First-principles data

formula; symmetry; system; functional; result
CaB₆; Pm3̄m; +2.4% biaxial strain in the (110) plane, other dimensions held; PET-OMat-S+D3(BJ) (machine-learned potential); "total energy per atom referenced to zero strain 11.70 meV/atom; mean in-plane stress (negative in compression) 7.373 GPa"
CdHg₄Se₅; I4̄m2; on the lattice of CdHg4S5; RPBE; computed electronic band gap 0.00 eV